Li2MnN2 (No. 164), +1.5% uniaxial strain along [1-100], other dimensions held | r2SCAN | lowest optical phonon at the zone centre (negative if imaginary): 311.4 cm⁻¹
YAl2N3 (No. 11) | r2SCAN | volume: 11 Å³ per atom
Sc2InAlN4 (No. 166), -1.2% biaxial strain in the (0001) plane | PBEsol | volume: 11 Å³ per atom
In2GaSe3, 2D form, +1% uniaxial strain along a shortest lattice vector, other dimensions held | WC | mean electron mass: 0.17 electron masses
PbGe7 (No. 25) | PET-MAD-S 1.6 (machine-learned potential) (remark: without LO-TO splitting) | top optical phonon: 274 cm⁻¹
SnC6 (No. 191) | PBE | density: 2.627 g/cm³ | mean distance to the nearest neighbour: 1.801 Å | lattice constant a: 4.247 Å | lattice constant c: 7.720 Å | mean distance from the Sn site to its 30 nearest neighbours: 4.409 Å
YScO3 (No. 10), +1% biaxial strain in the (001) plane | PBE | volume: 13 Å³ per atom
CoZrP2 (No. 129) | PBE | density: 6.114 g/cm³ | mean distance to the nearest neighbour: 2.440 Å | lattice constant a: 3.596 Å | lattice constant c: 8.912 Å | mean distance from the Co site to its 8 nearest neighbours: 2.391 Å